Computed values

PBE+D3 predicts that ordered InP0.75As0.25 (Cm) has a directional harmonic mean hole mass ⟨1/m_h*⟩⁻¹ of 0.082 m₀.